Simulation summary

crystal & symmetry & functional & mean nearest-neighbour (NN) distance of germanium for a coordination number of 3 [Å] & mean nearest-neighbour (NN) distance of lead for a coordination number of 3 [Å] \\
\hline
Sn2Pb3Ge3Te2Se6 & Cm & rVV10 & 2.703 & 3.032 \\